Simulation summary

1. zinc-blende SiGe in F-43m, Ag on Si's site, an ordered alloy, charge +1, spin 1, about Cs symmetry, nucleus: Si with 4 Ge at 2.40 Å, 5.97 Å from the atom with the most spin, mean of 4 alike: r2SCAN on HSE06 geometries net unpaired spin inside the atomic Voronoi polyhedron 0.018 electrons
2. 4H-silicon carbide, Rh_Si, 4H polytype, charge 0, spin 1/2, on the hexagonal site of Si, about Cs symmetry, nucleus: C with 3 Si at 1.84 to 1.85 Å and 1 Rh at 2.06 Å, 2.06 Å from the atom with the most spin: r2SCAN on HSE06 geometries net unpaired spin inside the atomic Voronoi polyhedron 0.190 electrons
3. ordered Hf0.5Zr0.5O2 in Pc, (Ga_Hf–Ta_Hf) defect complex, polar orthorhombic phase, Hf and Zr in alternate (001) planes, charge +1, spin 1/2, about C1 symmetry, nucleus: Hf with 7 O at 2.03 to 2.37 Å, 2.37 Å from the atom with the most spin: DD-PBE0 on HSE06 geometries (remark: a lower, rearranged state exists) net unpaired spin inside the atomic Voronoi polyhedron -0.009 electrons
4. indium(III) phosphide (InP), In_P, charge -1, spin 1/2, about Cs symmetry, nucleus: P with 4 In at 2.54 to 2.57 Å, 4.32 Å from the atom with the most spin: HSE06 hybrid DFT net unpaired spin inside the atomic Voronoi polyhedron 0.040 electrons, net s-electron spin within the atom's projector augmented-wave sphere 0.002 electrons, atomic p spin population ρp (PAW sphere) 0.019 electrons, integrated d spin density inside the atomic PAW sphere 0.001 electrons
5. cubic yttrium(III) oxide in Ia-3, (Zr_Y–Zr_Y) defect complex, charge -1, spin 1/2, on the Y site with 6 O at a mean 2.28 Å and the Y site with 6 O at a mean 2.28 Å, about C1 symmetry, nucleus: Zr with 6 O at 2.10 to 2.81 Å, part of the defect, 3.49 Å from the atom with the most spin: HSE06 hybrid DFT net unpaired spin inside the atomic Voronoi polyhedron 0.005 electrons, net s-electron spin within the atom's projector augmented-wave sphere 0.001 electrons, integrated d spin density inside the atomic PAW sphere 0.003 electrons
6. alpha-Al2O3 in R-3c, Ga on Al's site next to interstitial Cu, charge 0, spin 1/2, about C3 symmetry, nucleus: Al with 6 O at 1.84 to 1.99 Å, 3.35 Å from the atom with the most spin, mean of 3 alike: HSE06 hybrid DFT (remark: this charge is never the stable one) net unpaired spin inside the atomic Voronoi polyhedron 0.001 electrons
7. monoclinic HfO2 in P21/c, Nb on Hf's site next to Si on Hf's site, charge -1, spin 1, about C1 symmetry, nucleus: Hf with 7 O at 2.04 to 2.26 Å, 3.57 Å from the atom with the most spin: DD-PBE0 on HSE06 geometries net unpaired spin inside the atomic Voronoi polyhedron 0.004 electrons
8. diamond cubic Si in Fd-3m, In on Si's site next to interstitial Cr, charge 0, spin 5/2, about C3v symmetry, nucleus: Si with 4 Si at 2.35 to 2.42 Å and 1 Cr at 2.74 Å, 2.74 Å from the atom with the most spin, mean of 3 alike: DD-PBE0 on HSE06 geometries net unpaired spin inside the atomic Voronoi polyhedron 0.066 electrons
9. C in Fd-3m, Be on C's site, charge +1, spin 3/2, about Td symmetry, nucleus: C with 3 C at 1.51 Å and 1 Be at 1.70 Å, 1.7 Å from the atom with the most spin, mean of 4 alike: r2SCAN on HSE06 geometries net unpaired spin inside the atomic Voronoi polyhedron 0.247 electrons
10. A-lanthanum(III) oxide, (Si_La–Y_La) defect complex, charge 0, spin 1/2, about Cs symmetry, nucleus: La with 7 O at 2.37 to 2.83 Å, 5.2 Å from the atom with the most spin: r2SCAN on HSE06 geometries (remark: this charge is never the stable one) net unpaired spin inside the atomic Voronoi polyhedron 0.054 electrons
11. rutile SnO2 in P42/mnm, Y on Sn's site, charge +1, spin 1, about C2v symmetry, nucleus: Sn with 6 O at 2.04 to 2.08 Å, 4.76 Å from the atom with the most spin, mean of 4 alike: r2SCAN on HSE06 geometries net unpaired spin inside the atomic Voronoi polyhedron 0.000 electrons
12. disilicon dinitride oxide (Si2N2O) in Cmc21, Mn_Si, charge 0, spin 3/2, about C1 symmetry, nucleus: Si with 1 O at 1.62 Å and 3 N at 1.70 to 1.73 Å, 3.02 Å from the atom with the most spin: DD-PBE0 on HSE06 geometries net unpaired spin inside the atomic Voronoi polyhedron 0.011 electrons
13. alpha-quartz silicon dioxide in P3221, Re_Si, charge 0, spin 1/2, about C2 symmetry, nucleus: Si with 4 O at 1.60 to 1.63 Å, 3.13 Å from the atom with the most spin, mean of 2 alike: HSE06 hybrid DFT net unpaired spin inside the atomic Voronoi polyhedron 0.004 electrons, atomic p spin population ρp (PAW sphere) 0.001 electrons, integrated d spin density inside the atomic PAW sphere 0.002 electrons
14. germanium (Ge), Co_Ge, at the measured lattice, charge -1, spin 1, about C3v symmetry, nucleus: Ge with 4 Ge at 2.44 to 2.46 Å, 3.98 Å from the atom with the most spin, mean of 6 alike: r2SCAN on HSE06 geometries (remark: sensitive to the k-mesh) net unpaired spin inside the atomic Voronoi polyhedron 0.018 electrons
15. m-zirconium oxide, (Si_Zr–Si_Zr) defect complex, charge -1, spin 1/2, about C1 symmetry, nucleus: Zr with 7 O at 2.02 to 2.29 Å, 3.26 Å from the atom with the most spin: DD-PBE0 on HSE06 geometries (remark: this charge is never the stable one) net unpaired spin inside the atomic Voronoi polyhedron 0.115 electrons
16. tetragonal germanium oxide, (Ga_Ge–Si_Ge) defect complex, charge +1, spin 1, about Cs symmetry, nucleus: Si with 6 O at 1.73 to 1.85 Å, part of the defect, 4.62 Å from the atom with the most spin: DD-PBE0 on HSE06 geometries net unpaired spin inside the atomic Voronoi polyhedron -0.011 electrons
17. beta-silicon nitride, (Mg_Si–P_Si) defect complex, charge 0, spin 1/2, about C1 symmetry, nucleus: Si with 4 N at 1.73 to 1.74 Å, 3.31 Å from the atom with the most spin: r2SCAN on HSE06 geometries net unpaired spin inside the atomic Voronoi polyhedron 0.000 electrons
18. hafnon (hafnium orthosilicate), Cu_Hf, charge -2, spin 1/2, about C2v symmetry, nucleus: O with 1 Si at 1.61 Å, 1 Cu at 2.11 Å and 1 Hf at 2.17 Å, 2.11 Å from the atom with the most spin, mean of 2 alike: r2SCAN on HSE06 geometries net unpaired spin inside the atomic Voronoi polyhedron 0.037 electrons
19. zinc-blende GaP in F-43m, Pt on Ga's site, charge +1, spin 1, about Cs symmetry, nucleus: P with 4 Ga at 2.36 Å, 5.95 Å from the atom with the most spin, mean of 2 alike: HSE06 hybrid DFT (remark: the ground state is unsure) net unpaired spin inside the atomic Voronoi polyhedron 0.027 electrons, net s-electron spin within the atom's projector augmented-wave sphere 0.002 electrons, atomic p spin population ρp (PAW sphere) 0.015 electrons
20. gallium(III) arsenide (GaAs), (O_As–Si_Ga) defect complex, charge -1, spin 1/2, about Cs symmetry, nucleus: Ga with 4 As at 2.46 to 2.48 Å, 4.48 Å from the atom with the most spin, mean of 2 alike: DD-PBE0 on HSE06 geometries (remark: this charge is never the stable one) net unpaired spin inside the atomic Voronoi polyhedron 0.028 electrons